ωB97M-V//ωB97X-D3(BJ) run on O⁻ production by DEA to gas-phase Si(O)H(OH) with SiH(OH) as the neutral fragment (remark: not checked against measurements) finished: thermochemical threshold energy at 0 K = 4.74 eV
r2SCAN run on bare monoclinic HfO2(-111), one impact of a neutral 25 eV Ar atom, incident along the normal, on a line that passes 0.80 Å from O 1.2 Å below the top and 1.59 Å from Hf 1.2 Å below the top, slab at 0 K (remark: not checked against measurements; one trajectory, not a mean) finished: lasting energy change (of the relaxed slab and whatever left it, at rest, over the untouched slab and the free projectile) = 1.04 eV